Calculated properties

## Ta2Si (I4/mcm), (101) surface, 5.8 Å film
GGA-PBEsol results
mean nearest-neighbour distance: 2.558 Å
film thickness measured between the outermost atomic centers: 4.195 Å
closest atom–atom distance: 2.499 Å